Simulation summary

hexagonal NaScO$_{2}$ (P6$_{3}$/mmc, No. 194)
functional: G0W0 from r2SCAN
calculated G₀W₀ quasiparticle band gap: 6.78 eV

orthorhombic WO$_{3}$ (Pnma, No. 62)
functional: G0W0 from r2SCAN
calculated G₀W₀ quasiparticle band gap: 2.79 eV
experiment: WO3 (P21/c): band gap 2.7 eV (indirect)